We ran RPBE ΔSCF on r2SCAN+rVV10 geometries on a Mo atom (bonded to 6 F) of intact adsorbed MoF6 on uncovered (111) face of aluminum (coverage = 0.91/nm2) (remark: not checked against measurements; at best metastable, as a reacted form is lower; about the mean of a spin-split line; less sure for a transition metal in a compound) and found that its XPS chemical shift of Mo 3d5/2 vs. Mo bonded to 6 F in MoF₆(g) (adsorbate-free surface work function added) is -9.64 eV.
We ran harmonic transition-state theory on rev-vdW-DF2 on the reaction Al(dmap)Cl* → AlCl* + dmap* on Al-terminated Ni2Al3(10-11) (dmap: 1-dimethylamino-2-propoxide) (remark: this method missed its lab check on barriers; DFT didn't follow the whole path) and found that its log₁₀ of the forward rate constant k_f (s⁻¹) at 200 °C is 0.0, its log₁₀ of the forward rate constant k_f (s⁻¹) at 300 °C is 2.3, its log₁₀ of the forward rate constant k_f (s⁻¹) at 400 °C is 3.8 and its log10(k_rev/s⁻¹) at 300 °C, per site at unit coverages is 1.6.
We ran RPBE on r2SCAN geometries on vacancy-mediated migration of K in hexagonal vanadium nitride [P-6m2, no. 187] (on the V sublattice, in a pair with one V vacancy) (remark: not checked against measurements; a structure wasn't relaxed in its final electronic state; activation energies built on it missed their lab check) and found that its migration barrier within the (001) plane is 2.81 eV, its upper limit on the migration energy for diffusion in all three dimensions is 2.81 eV and its peak energy of the highest impurity–vacancy exchange step, measured from the most strongly bound impurity–vacancy pair is 0.48 eV.
When the reaction Ga-O + HCl → Ga-Cl + H-O of one molecule with one Ga-O bond in glassy Ga₂O₃ (for one representative 1.85 Å Ga–O bond, attacked Ga coordinated by 4 O, leaving O by 3 Ga, at 113° and 130° to the breaking bond) is calculated with PBE0-D3(BJ) on r2SCAN+rVV10 geometries (remark: a learned potential made the glass), the computed zone-center band gap of the bare supercell before adding the molecule is 4.38 eV.
When Ti on Al's site next to Y on Al's site in wurtzite AlN [P63mc] (charge 0, spin 1/2, about Cs symmetry, nucleus: Al with 4 N at 1.87 to 1.91 Å, 2.95 Å from the atom with the most spin, mean of 2 alike) is calculated with PBEsol on HSE06 geometries (remark: the isotropic part lacks core polarization), the ²⁷Al Fermi contact coupling A_iso is 3.07 MHz and the b(²⁷Al) = (A_∥ − A_iso)/2 is 0.48 MHz.
When the gas-phase dissociative electron attachment e⁻ + MoCl5(NiPr2) → MoCl4(NiPr2) + Cl⁻ is calculated with PBE0-D3(BJ)//ωB97X-D3(BJ) (remark: not checked against measurements), the thermochemical threshold E_th(0 K) is -2.49 eV.
We ran r2SCAN+rVV10 on a C atom (in a molecule with no bond to the surface; bonded to 3 H and C; one of 6 alike) of intact adsorbed Mo(NtBu)2(NMe2)2 on α-cristobalite SiO2(101) with 4.9 single silanols per nm² (coverage 0.61 per nm²) and found that its r(C-H) is 1.09 angstrom, its d(C–C) is 1.53 angstrom and its perpendicular height above the outermost heavy atom of the adsorbate-free substrate is 4.2 angstrom.
We ran PBEsol ΔSCF on r2SCAN geometries on B on C's site next to Be on Si's site in 4H-SiC [P63mc] (4H polytype, charge -1, on the C site with 4 Si at 1.89 Å and the Si site with 4 C at 1.89 to 1.90 Å, atom: B with 3 Si at 1.92 Å and 1 Be at 2.49 Å, part of the defect) (remark: such values missed their lab check, which had only other elements) and found that its B 1s XPS chemical shift vs. B on the Si site (q = -1) is -1.95 eV.
When perovskite-phase BaTiO₃ with Pb occupying 2 of the Ba sites in 8 formula units (one quasirandom arrangement, vanishing stress tensor, sp. gr. Cm) is calculated with GGA-PBEsol (remark: not checked against measurements), the computed band gap E_g is 2.14 eV.
We ran GGA-PBEsol on the band of the bend of OH bonded to two Hf (the 3rd highest in wavenumber of 3 such; one mode per cell) at the reacting site before the step O-H* + O-HfCl3* → (O)2HfCl2* + HCl (earlier: HfCl4 binds at O-H and loses Cl as HCl) on hydroxylated monoclinic HfO₂(-111) slab carrying 2.3 bridging and 2.3 terminal OH groups per square nanometer (A_cell = 1.3 nm²) (remark: such values missed their lab check in r2SCAN+rVV10) and found that its harmonic vibrational frequency is 733 1/cm.
We ran r2SCAN with HSE06 band edges on substitutional B on the O site in B-niobium pentoxide (site 8f (2 × Nb, mean bond length 1.94 Å)) (remark: a lower state may be missing; an unsure finite-size correction) and found that its zero-phonon line for hole capture in charge state +4 is 3.24 eV, its E_rel (h⁺ capture at q = +4) is 0.55 eV, its mean energy of the phonons coupled to hole capture by a centre of charge +4 is 88 meV, its Huang–Rhys factor S (lower bound, hole capture, q = +4) is 6.3, its ΔE_b (classical, nonradiative hole capture, q = +4) is 3.25 eV and its spectral width of the emission at T = 300 K (h⁺ capture, initial q = +4) is 0.54 eV.
When the Hf(NH)Cl* + H* → Hf(NH)* + HCl* step on the (100) surface of HfN with mixed Hf/N termination is calculated with harmonic transition-state theory on optB88-vdW//rev-vdW-DF2 (remark: the same calculation in rev-vdW-DF2 missed its lab check on barriers; freeing the products takes more than this barrier; the path's real top is probably higher; only an estimate, as no saddle converged; a reactant or product has no intact minimum), the log10 of the forward rate constant in s⁻¹ at 200 °C, per site at unit coverages is -19.0, the log10 of the forward rate constant in s⁻¹ at 300 °C, per site at unit coverages is -13.2 and the log10 of the forward rate constant in s⁻¹ at 400 °C, per site at unit coverages is -9.1.
We ran HSE06 on r2SCAN geometries on a Zn atom (bonded to 4 O; 3.44 Å from the defect) at an O vacancy holding one H (charge +1; as H on metal; the missing O was bonded to 1 Ga and 3 Zn; nearest metals Ga at 1.7 Å, Zn at 2.0 Å, Zn at 2.1 Å, Zn at 2.6 Å and Zn at 3.4 Å) in a-In–Ga–Zn–O with cation ratio In:Ga:Zn = 1:3:6 (remark: such values missed their lab check; a learned potential made the glass) and found that its electric quadrupole interaction constant C_Q(⁶⁷Zn) is 18.0 MHz.
We ran rev-vdW-DF2 on CH₃CH(CH₃)OH(ads) → CH₃CH(CH₃)O(ads) + H(ads) on Mo(110) at a C₆H₆ precoverage of 1.7 nm⁻² (lateral cell area: 1.75 nm²) (remark: this method missed its lab check on clean surfaces' barriers) and found that its forward barrier E_a,fwd, referenced to the adsorbed reactant is 0.17 eV.
When the reaction CH2CH(CH3)2* → H* + CH2C(CH3)2(g) (β-hydride elimination; the group's β H atom goes to a surface Ge atom that is two bonds from its site) at the two atoms of one dimer (Ge-CH2CH(CH3)2 and Ge-H) on otherwise clean Si(001)-2×1 with a top layer of Ge (lateral cell size 2.36 nm²) is calculated with HSE06-D3(BJ)//r2SCAN+rVV10 (remark: a state with two lone dangling bonds may have a lower, spin-polarized form; its k-points omit Γ, so the gap may be too wide), the computed thin-slab band gap with surface states for the product surface after any gaseous product has desorbed is 1.18 eV, the slab HOMO energy vs. vacuum after reaction (any gas-phase product removed) is -5.35 eV and the slab LUMO energy relative to vacuum after the reaction step (any gaseous product removed) is -4.18 eV.
When a Mg vacancy in magnesium oxide (spin-polarized, total moment 1 μB at charge state -1 and 0 μB at charge state -2) is calculated with r2SCAN + one-dimensional multiphonon theory with HSE06 coupling (remark: less sure for a partly filled level; from an extrapolated curve; near or past the s-wave limit, so it only shows fast capture; such values missed their lab check badly, and real capture can be far faster), the direct non-radiative multiphonon capture cross-section for holes at 300 K, defect initially in charge state -2 is 9.9e-14 cm².